DFT results

formula; system; method; remark; ionization energy [eV]
In3Al2GaSe4Te2; free-standing 2D crystal, +1.5% uniaxial strain along a shortest lattice vector; PBE0@PBE; -; 6.47
GeSb2STe3; free-standing 2D crystal, +1.6% uniaxial strain along a shortest lattice vector, other dimensions held; DFT-PBEsol; doubtful; 4.50
MoSe2; sheet; DFT-r2SCAN; -; 5.55
SnBiInTe4; sheet; HSE06@PBE; doubtful; 5.05
PbBr2 (lead(II) bromide); free-standing 2D crystal; RPBE; -; 7.03
CdSnBr6; sheet; DFT-PBE; -; 7.20
GeSb2SeTe3; free-standing 2D crystal; DFT-PBEsol; doubtful: the k-points may have missed a band edge, or a crossing of bands; 4.99
HfZrS4; free-standing 2D crystal; PBE0@PBE; -; 7.34
GaTe; sheet; DFT-PBEsol; -; 5.27
WMoS4; free-standing 2D crystal, +1% biaxial strain in its plane; DFT-r2SCAN; -; 5.91
Sb2Se3 (antimony triselenide); free-standing 2D crystal; DFT-HSE06; -; 5.58
Hf2Ti2S4TeSe3; sheet; DFT-HSE06; doubtful; 5.73
W3S5Te; free-standing 2D crystal; DFT (LDA); doubtful; 5.14
W2S3Se; free-standing 2D crystal, +4% biaxial strain in its plane; MS2; doubtful; 5.67
Sb2Te2Se; free-standing 2D crystal; DFT-HSE06; -; 5.27
H3OBr; free-standing 2D crystal; DFT-PBE; -; 7.49